- (101) surface of α-cristobalite SiO₂ bearing 2.4 trimethylsiloxy and 2.4 OH groups per nm², etch step (*O)Si(CH3)3 + SF4(g) → (*O)SiF(CH3)2 + CH3(SF3)(g) (SF4 replacing CH3), surface unit cell of 1.63 nm²: RPBE//r2SCAN+rVV10 (remark: not checked against measurements; a better way to the gas may need less) desorption energy of the gaseous product -0.32 eV
- H-terminated Si(100)-(2×1), one H per dimer atom, etch step (*Si)SiCl3 + HCl(g) → *SiH + SiCl4(g) (HCl breaking the last Si-Si back bond; once the site has reacted with 2 HCl), surface unit cell of 1.18 nm²: r2SCAN+rVV10 (remark: not checked against measurements; includes a rearrangement after desorption; other bonds change too) desorption energy of the gaseous product -1.36 eV